First-principles data

Task: estimate the HSE06 hybrid DFT result for Ga6N2Sb3As (P1, #1) (remark: doubtful: it includes the strain energy of another functional's geometry).
Answer: energy relative to the composition-weighted average of Ga3NAs2 and Ga3NSb2 in their Imm2 forms 16.64 meV per atom